{"formula": "omeiite (OsAs2)", "case": "elements: metals", "xc": "r²SCAN+rVV10", "minimum anti-site pair energy [eV]": 6.28}
{"formula": "Y2NiGe", "sg": "P21/m", "xc": "DFT-r2SCAN", "minimum anti-site pair energy [eV]": 0.81}
{"formula": "CuAu-ordered AlCuSe2", "case": "elements: metals", "xc": "DFT-r2SCAN", "minimum anti-site pair energy [eV]": 1.03}
{"formula": "CuIr2Y2", "sg": "Immm", "xc": "DFT-r2SCAN", "minimum anti-site pair energy [eV]": 0.48}